First-principles data

Within ωB97X-D3(BJ), gaseous SeMe(vinyl)⁺ (doublet, cation of: methyl(vinyl)selenium) is found to have a net atomic charge of selenium in the Hirshfeld scheme of 0.49 e, a methyl ligand charge (Hirshfeld) of 0.20 e, a net charge on the vinyl ligand from Hirshfeld population analysis of 0.31 e, a net Hirshfeld spin population at the Se site of 0.63, a Hirshfeld spin population on the methyl ligand of 0.06 and a Hirshfeld spin density on the vinyl ligand of 0.32. Within ωB97X-D3(BJ), gaseous SeMe(SiH3)⁺ (doublet, cation of: methyl(silyl)selenium) is found to have a net atomic charge of selenium in the Hirshfeld scheme of 0.43 e, a methyl ligand charge (Hirshfeld) of 0.21 e, a Hirshfeld group charge q(silyl) of 0.36 e, a net Hirshfeld spin population at the Se site of 0.86, a Hirshfeld spin population on the methyl ligand of 0.08 and a net spin on the silyl (SiH₃) ligand in the Hirshfeld scheme of 0.06.